According to r²SCAN+rVV10, C₈H₅BrO₃ in P2₁/c has a me* along b of 3.9 m_e, an electron effective mass at 35° from the normal to the bc plane of 23 m_e and a conduction-band effective mass at 20° from [101̄] of 41 m_e. According to DFT (r2SCAN), LaCoC₂ in Amm2 has an average volume per atom of 13.6 Å³ per atom. According to DFT (r2SCAN), Eu₃BiV₄O₁₆ in C222 has a main component Vzz of the EFG tensor at Bi of 7.56 ×10²¹ V/m², a (Vxx − Vyy)/Vzz at the Bi site of 0.00, a size of the Bi NMR quadrupolar coupling CQ of 77.1 MHz and a highest Bi NQR frequency of 12.8 MHz. At the DFT (r2SCAN) level, NASICON-type BaTi₄(PO₄)₆ shows an elastic constant C15 of -1.9 GPa. At the DFT (r2SCAN) level, CoPtB in Fdd2 shows an average volume per atom of 11.0 Å³ per atom. At the DFT (r2SCAN) level, Ba₈Sr₂Ga in C2/m shows a Fermi-level DOS projected onto Ba 5d orbitals (per eV per Ba atom) of 0.75, a Fermi-level DOS projected onto Sr 4d orbitals (per eV per Sr atom) of 0.61, a Fermi-level DOS projected onto Ga 4s orbitals (per eV per Ga atom) of 0.017 and a Fermi-level DOS projected onto Ga 4p orbitals (per eV per Ga atom) of 0.50. At the r²SCAN+U level, Sr₃CeFe₂O₉ in P3̄m1 shows an electronic DOS at the Fermi energy of 0.069 per eV per atom. According to DFT (r2SCAN), Li₂ZrSe₃ in C2/m has an average volume per atom of 20.8 Å³ per atom. According to DFT (r2SCAN), Ti₂Pd₆Au in C2/m has a real part of the relative permittivity at 633 nm of 8.3 and an ε2 at 633 nm of 34. At the r²SCAN shifted to the HSE06 gap level, Na₂CdF₄ in Pbam shows a refractive index for 589 nm light polarised parallel to the a-axis of 1.43, a RI at 589 nm (along b) of 1.44 and a refractive index at 589 nm for light polarized along c of 1.45. At the r²SCAN+rVV10 level, C₄H₁₀INO in P2₁/c shows a ΔE(VB1–VB2) of 0.00 eV. At the r²SCAN+rVV10 level, PtAsTe₄ in C2/m shows a Te 5s orbital occupancy per atom of 1.9, a DOS-weighted average of E − EF over occupied Te 5s states of -11.67 eV, a Te 5p orbital occupancy per atom of 4.1 and a DOS-weighted average of E − EF over occupied Te 5p states of -3.51 eV. At the DFT (r2SCAN) level, LiZnAsO4 in R3 shows a minimum As–O interatomic distance of 1.69 angstrom, a minimum Li–O interatomic distance of 1.92 angstrom and a minimum Zn–O interatomic distance of 1.93 angstrom. At the DFT (r2SCAN) level, HfZr₂N₃ in Immm shows an average QTAIM charge of Hf of 2.12 e, an average QTAIM charge of Zr of 1.93 e and an average QTAIM charge of N of -1.99 e. At the DFT (r2SCAN) level, Ir₅PtAl₆ in Cmmm shows a spectral reflectance R(λ) at 450 nm of 43 %, a spectral reflectance R(λ) at 550 nm of 47 %, a spectral reflectance R(λ) at 633 nm of 52 % and a spectral reflectance R(λ) at 650 nm of 53 %. At the r²SCAN+rVV10 level, RbPbTmCl₆ in P312 shows a formation energy from the elements of -2.19 eV atom⁻¹. According to DFT (r2SCAN), LaY₂ScS₄ in P2/m (remark: metallic, and in good metals electrons carry most of the heat) has a B/G ratio of 2.14, a longitudinal wave velocity of 5.69 km/s, a transverse speed of sound of 3.06 km/s, an average elastic wave velocity vm of 3.41 km/s, a Debye temperature TD of 365 K and a minimum lattice contribution to the thermal conductivity of 0.85 W/m·K. According to r²SCAN+U+rVV10, NiCo₂O₆ in Cmce has a size of the Co NMR quadrupolar coupling CQ of 137 MHz and a highest Co NQR frequency of 29.4 MHz. At the DFT (r2SCAN) level, BaPd2GaSn in P4/nmm shows a bare Drude plasma energy of 4.19 eV, a smallest principal Drude plasma energy ħω_p of 3.30 eV, a lowest plasmon energy of 11.34 eV, a quasi-static Q_LSPR (−ε1/ε2) at 633 nm of 0.79, a percentage of solar radiation absorbed by an opaque slab of 35 % and a visible light transmittance of a 10 nm film of 42 %. According to r²SCAN+U, Cs₂Li₂NiF₆ in C2/m has a depth of the other spin channel's band edge below the valence band maximum of 0.13 eV and an E_CBM(opposite spin) − E_CBM of 1.94 eV. According to DFT (r2SCAN), Y₂Zr in I4/mmm has a real part of the relative permittivity at 633 nm of -4.1 and an ε2 at 633 nm of 17. At the DFT (r2SCAN) level, YCoGe₃ in Cmmm shows an Y 4d orbital occupancy per atom of 2.1, a DOS-weighted average of E − EF over occupied Y 4d states of -2.79 eV, a Co 3d orbital occupancy per atom of 8.0, a DOS-weighted average of E − EF over occupied Co 3d states of -1.76 eV, a Ge 4s orbital occupancy per atom of 1.4 and a DOS-weighted average of E − EF over occupied Ge 4s states of -8.93 eV. According to hybrid DFT (HSE06), Pb₂EuI₆ in R3̄m has a computed smallest direct gap of 2.21 eV. According to DFT (r2SCAN), YMgIn in P6₃/mmc has a real part of the relative permittivity at 633 nm of 3.6 and an ε2 at 633 nm of 29.